DFT results

Mg2InAl (space group No. 123) was studied in r²SCAN, where its g(E_F) equals 0.36 per eV per atom.
Within r²SCAN, Y2CuAl (space group No. 123) is found to have a g(E_F) of 0.65 per eV per atom.